First-principles data

## MnPt3 [P4/mmm]
PBEsol results
remark: not the ground state
density of states within about 0.2 eV of the Fermi level: 1.133 states/eV per atom
mean Fermi velocity: 3.915 10⁵ m/s
spin polarisation near the Fermi level: 39.03 %
largest spin moment on one atom: 3.380 μB
orbital moment of the most magnetic element: 0.070 μB
expt.: MnPt3 (Pm-3m): ordered moment = 3.72 μB (for Mn, Mn site, incompletely ordered alloy, polarized neutron diffraction)

## V5S4 [I4/m]
TASK results
density of states within about 0.2 eV of the Fermi level: 0.577 states/eV per atom

## NiCo6Ge [P-6m2]
PBEsol results
density of states within about 0.2 eV of the Fermi level: 1.144 states/eV per atom
spin polarisation near the Fermi level: -68.72 %
largest spin moment on one atom: 1.483 μB

## Zn2GaMg [Pmma], +2% [001] uniaxial strain, lateral dimensions fixed
MS-PBEl results
density of states within about 0.2 eV of the Fermi level: 0.313 states/eV per atom